First-principles data

RS-DDH+SOC run on orthorhombic Hf3N2O3 (space group Cmcm) finished: calculated VBM–CBM gap = 4.93 eV